Simulation summary

crystal & symmetry & functional & electronic density of states near the Fermi level (within about 0.2 eV) [states/eV per atom] \\
\hline
rhombohedral ordered Si$_{2.5}$Ge$_{1.5}$C & R3m, No. 160 & SOGGA & 0.137 \\